Calculated properties

[HSE06 on r2SCAN geometries] a-In–Ga–Zn–O with cation ratio In:Ga:Zn = 1:2:1, Zn atom (bonded to 4 O; 3.25 Å from the defect) at an O vacancy (charge +2; the missing O was bonded to 2 Ga and 1 Zn; nearest metals Ga at 1.9 Å, Zn at 2.3 Å, Ga at 2.6 Å, Zn at 3.2 Å and Zn at 3.2 Å) (remark: such values missed their lab check; a learned potential made the glass; the sign means little, as η is near 1): ⁶⁷Zn quadrupolar coupling constant C_Q = -29.2 MHz
[G0W0@ωB97X-D3(BJ)//ωB97X-D3(BJ)] gaseous MoCl5(thf), name: pentachloro(tetrahydrofuran)molybdenum (remark: not checked against measurements): binding energy of occupied level 13 counted down from the HOMO, degenerate levels counted once = 13.2 eV, binding energy of occupied level 14 counted down from the HOMO, degenerate levels counted once = 13.3 eV, binding energy of occupied level 15 counted down from the HOMO, degenerate levels counted once = 13.4 eV, binding energy of occupied level 16 counted down from the HOMO, degenerate levels counted once = 13.5 eV, binding energy of occupied level 17 counted down from the HOMO, degenerate levels counted once = 13.6 eV, binding energy of occupied level 18 counted down from the HOMO, degenerate levels counted once = 13.6 eV
[RPBE] P substituted on the Cu sublattice at the Al-terminated θ-CuAl2(001) ‖ Ta-terminated WC-type TaN(0001) coincidence interface, one solute atom per 1.08 nm², matched at 3:15 surface cells, rotated by 15°, TaN strained by 0.1% and -3.7% (remark: the same calculation in r2SCAN missed its lab check; an idealized interface, with no sites tried inside the TaN; the fracture surfaces are metastable; a lower, rearranged form isn't counted; may depend strongly on the coverage; the conductor would break within itself first): free-surface minus interface segregation energy per solute atom (Rice-Wang, negative = embrittling), with the solute on the CuAl2 fracture surface = -0.77 eV
[transition-state theory with Eckart tunneling on ωB97M-V//ωB97X-D3(BJ)] gas-phase conversion of Zr(N(CH3)2)4 to Zr(N(CH3)2)3(SiH3) by SiH4 with elimination of HN(CH3)2 (remark: not checked against measurements): log10 of the high-pressure-limit rate constant (cm³ molecule⁻¹ s⁻¹) at 100 °C = -28.4, log10 of the high-pressure-limit rate constant (cm³ molecule⁻¹ s⁻¹) at 200 °C = -25.2, log10 of the high-pressure-limit rate constant (cm³ molecule⁻¹ s⁻¹) at 300 °C = -23.0, log10 of the high-pressure-limit rate constant (cm³ molecule⁻¹ s⁻¹) at 400 °C = -21.4
[r2SCAN+rVV10 with PBEsol's Born charges and ε∞] (Nd, Al) co-substituted perovskite BaTiO3 (1 Nd on Ba sites and 1 Al on Ti sites per 8 formula units), one quasi-random cell, stress-free, space group R3m, pseudocubic axes a ≤ b ≤ c, single domain at 0 K and fixed strain (remark: this method missed its lab check; the cell is polar, so this may be a frozen ferroelectric's response): directionally averaged static relative permittivity εr = 88.1, total (electronic + ionic) dielectric constant along a = 88.1, total (electronic + ionic) dielectric constant along b = 88.1, static permittivity εc = 88.1
[rev-vdW-DF2] bare Rh(111) surface, ordered monolayer of the amine C4H11N (R-NH2 → RNH2*, R = butyl), 4.02 molecules per nm², 1 per cell (remark: this kind of calculation missed its lab check): monolayer height, measured from the uncoated surface's highest atom to the molecules' highest atom with H omitted = 5.4 Å
[r2SCAN-D4//ωB97X-D3(BJ)] electron-impact fragmentation of Fe(CO)4(N2) gas into the anion Fe(CO)3(N2)⁻ and the cation CO⁺ (remark: not checked against measurements; the double hybrid and the other functionals disagree): 0 K thermochemical threshold energy = 13.05 eV
[r2SCAN+rVV10] polar orthorhombic (Pca21) HfO2 with Sc on 6.25% of the cation sites and compensating vacancies on 1.56% of the O sites, (111) film at -1% biaxial strain, one quasi-random Hf30Sc2O63 cell, uniform polarization reversal with the polar and spacer layers swapping roles (remark: not checked against measurements): activation barrier for ferroelectric switching = 71.4 meV per formula unit, total energy change on polarization reversal with the dopant configuration frozen = 13.7 meV per formula unit, half of the polarisation reversal 2P_s along the c-axis = 53.0 μC/cm2, spontaneous polarisation normal to the film surface, Ps,⊥ = 31.2 μC/cm2
[r2SCAN+rVV10] P at the coincidence interface of Mo(110) with two sheets of graphene, one solute atom per 1.12 nm², matched at 16:22 surface cells, rotated by 6.2°, graphene strained by -0.1% and -2.6% (remark: not checked against measurements; an idealized interface, with no sites tried inside the graphene): free-surface segregation energy from a substitutional site in bulk Mo (negative if bound) (solute on the graphene fracture surface) = 3.36 eV
[PBEsol on HSE06 geometries] zinc-blende GaP in F-43m, O on P's site next to a vacancy of Ga, charge -1, spin 1/2, about C1 symmetry, nucleus: P with 4 Ga at 2.36 to 2.41 Å, 3.97 Å from the atom with the most spin (remark: the isotropic part lacks core polarization; in a test radical the isotropic part was over 25% off the all-electron value): isotropic hfcc a(³¹P) = 32.1 MHz, ³¹P dipolar HFC A_dip (A∥ = A_iso + 2A_dip) = 15.8 MHz
[HSE06 on r2SCAN geometries] amorphous In-Ga-Zn oxide (In:Ga:Zn = 5:1:6), Zn atom (bonded to 5 O; 3.95 Å from the defect) at interstitial H (charge -1; as H on metal; nearest metals In at 1.9 Å, In at 2.1 Å, Zn at 2.7 Å, Zn at 2.9 Å and In at 3.1 Å) (remark: such values missed their lab check; a learned potential made the glass; usually not the lowest form at this charge; the sign means little, as η is near 1): ⁶⁷Zn quadrupolar coupling constant C_Q = 23.0 MHz
[r2SCAN meta-GGA] hexagonal La2O3 in P-3m1, H-H pair (H_i–H_i), charge 0, C2h symmetry: H-H bond distance at the defect site = 0.746 Å, net μ_spin = 0 μB